First-principles data

Within HISS, the (1 0 1) facet of Cd2GeSe4 in I-42m, #121 (15.7-Å-thick slab) is found to have a calculated smallest direct gap of 2.919 eV.